First-principles data

gaseous LaF3⁺, doublet, cation of: lanthanum trifluoride / ωB97X-D3(BJ) / shortest centre–ligand La–F bond distance 2.055 Å / largest La–F separation between centre and ligand 2.272 Å / smallest angle subtended at lanthanum by two bonded fluorine atoms 51 degrees / max. bond angle F-La-F 113 degrees